According to r2SCAN meta-GGA, cubic hafnium carbide (Fm-3m, No. 225) (under uniaxial tension along [110], all other stress components relaxed) has a stiffness of the softest long-wavelength acoustic wave (at 15% tensile strain) of 40.1 GPa. According to r2SCAN meta-GGA, cubic indium arsenide (F-43m, No. 216) ((110) equi-biaxial tensile straining with free Poisson relaxation perpendicular to the plane) has a stiffness of the softest long-wavelength acoustic wave (at 14% biaxial strain) of 6.7 GPa.